Calculated properties

crystal & system & theory & remark & result \\
\hline
SnS-type monolayer SnS & at +4% strain along the zigzag axis with the other axis held, relaxed from a polar start & r2SCAN+rVV10 & not checked against measurements & lattice period along the armchair axis 4.336 Å; lattice constant along the zigzag (ZZ) axis 4.123 Å; separation of the two outermost atomic planes 2.89 Å; polar displacement of the metal atoms along the armchair direction 0.453 Å; in-plane polarization P_2D 326 pC/m; effective charge per metal atom averaged over the polar displacement 4.0 e \\
monolayer of GeS isostructural with SnS & at +2% strain along the zigzag axis with the other axis held, relaxed from a polar start & PBEsol & not checked against measurements & lattice period along the armchair axis 4.031 Å; lattice constant along the zigzag (ZZ) axis 3.811 Å; separation of the two outermost atomic planes 2.41 Å; polar displacement of the metal atoms along the armchair direction 0.357 Å; in-plane polarization P_2D 350 pC/m; effective charge per metal atom averaged over the polar displacement 4.7 e \\
an SnS-type monolayer of GeSe & at -1% biaxial strain, relaxed from a polar start & r2SCAN & not checked against measurements & lattice period along the armchair axis 4.705 Å; lattice constant along the zigzag (ZZ) axis 3.715 Å; separation of the two outermost atomic planes 2.61 Å; polar displacement of the metal atoms along the armchair direction 0.617 Å; in-plane polarization P_2D 519 pC/m; effective charge per metal atom averaged over the polar displacement 4.6 e \\
monolayer of SnSe isostructural with SnS & relaxed from a polar start & LDA & not checked against measurements; it has no polar well & lattice period along the armchair axis 4.197 Å; lattice constant along the zigzag (ZZ) axis 4.198 Å; separation of the two outermost atomic planes 2.70 Å; polar displacement of the metal atoms along the armchair direction 0.003 Å \\
monolayer of SnTe isostructural with SnS & at +4% strain along the armchair axis with the other axis held, relaxed from a polar start & r2SCAN & not checked against measurements & lattice period along the armchair axis 4.877 Å; lattice constant along the zigzag (ZZ) axis 4.505 Å; separation of the two outermost atomic planes 2.92 Å; polar displacement of the metal atoms along the armchair direction 0.410 Å; in-plane polarization P_2D 326 pC/m; effective charge per metal atom averaged over the polar displacement 5.4 e \\